Computed values

Compound; Symmetry; Case; Theory; Result
Ta5WRu4; P4/mmm; (110) surface, 6.8 Å film; PBEsol; average DOS within approximately ±0.2 eV of the Fermi level 0.780 states/eV per atom
Zr2Sc16As6P9S3; P-1; middle pair; r²SCAN; d_min(Zr–Zr) 5.139 Å
Mg3Ga2Al; Ibam; (010) surface, d_slab = 7.1 Å; HSE06; work function 3.6 eV
NiAs-type aluminium arsenide; -; Ta-on-Al substitution (Ta_Al), site fraction 1/18; HSE06; average DOS within approximately ±0.4 eV of the Fermi level 0.171 states/eV per atom